step CH3CH(CH3)OH* → CH3CH(CH3)O* + H* on DMPD-precovered Ru(0001) (1.3 DMPD/nm²), 1.59 nm² cell, dmpd: 2,4-dimethylpentadienyl by harmonic transition-state theory on rev-vdW-DF2 (remark: this method missed its lab check on clean surfaces' barriers; any barrier to entering the layer is left out; may be too fast, as any rise to the separated fragments isn't counted) → log10 of the unblocked reaction probability per gas-surface encounter at 300 °C (no blocking by the layer) -0.7
reaction Mo(CH2CHCH2)Cp(CO)2* → Mo(CH2CHCH2)(CO)2* + (Cp)* on Mo(110) precovered with 1.1 (Cp) per nm², lateral cell area: 1.75 nm² by harmonic transition-state theory on r2SCAN+rVV10//rev-vdW-DF2 (remark: the same calculation in rev-vdW-DF2 missed its lab check on clean surfaces' barriers; the saddle has no imaginary mode on a rigid slab; a lower path may have been missed; DFT didn't follow the whole path; may be too fast, as any rise to the separated fragments isn't counted) → log10 of the unblocked reaction probability per gas-surface encounter at 300 °C (no blocking by the layer) 0.0
N2H4* → NH2NH* + H* on Ir(211) precovered with 1.8 CH2CHCH2/nm², lateral cell area: 1.09 nm² by harmonic transition-state theory on rev-vdW-DF2 (remark: this method missed its lab check on clean surfaces' barriers; any barrier to entering the layer is left out) → log10 of the unblocked reaction probability per gas-surface encounter at 300 °C (no blocking by the layer) 0.0
the reaction HI* → H* + I* on Rh(111) precovered with 2.5 Me-amd per nm², 1.57 nm² cell, Me-amd: N,N'-dimethylacetamidinate by harmonic transition-state theory on r2SCAN+rVV10//rev-vdW-DF2 (remark: the same calculation in rev-vdW-DF2 missed its lab check on clean surfaces' barriers; any barrier to entering the layer is left out; the saddle is mainly another motion than the bond's breaking; the slab's lower magnetic state isn't used) → log10 of the unblocked reaction probability per gas-surface encounter at 300 °C (no blocking by the layer) 0.0
reaction Ti(CH3)Cl3* → Ti(CH2)Cl3* + H* on Si-terminated C54-TiSi2(111) precovered with 17.6 H per nm², lateral cell area: 1.36 nm² by harmonic transition-state theory on rev-vdW-DF2 (remark: this method missed its lab check on clean surfaces' barriers; the layer has a lower arrangement that the search missed; the surface itself rearranges; the layer rearranges into a higher form than its reference, and a lower one may exist; the search may have missed a lower arrangement of the layer; may include a further rebuilding of the surface; may be too fast, as any rise to the separated fragments isn't counted) → log10 of the unblocked reaction probability per gas-surface encounter at 300 °C (no blocking by the layer) -12.5